{"formula": "(112̄0) HgNa₂K₂As₂ surface", "sg": "R3̄m", "case": "5.3 Å film", "xc": "HSE06", "conduction band minimum below the vacuum level [eV]": 1.94}
{"formula": "(101̄0) RuSrGe₃ surface", "sg": "P6₃/mmc", "case": "10.6 Å film", "xc": "HSE06", "average DOS within approximately ±0.2 eV of the Fermi level [states/eV per atom]": 0.459}
{"formula": "Au₄Cu₅Ti", "sg": "C2/m", "xc": "MACE-MPA-0 (machine-learned potential)", "ΔH_f [eV atom⁻¹]": -0.09}
{"formula": "(100) Cs₅H₄Br surface", "sg": "C2/m", "case": "13.2 Å film", "xc": "HSEsol", "conduction band minimum below the vacuum level [eV]": 0.58}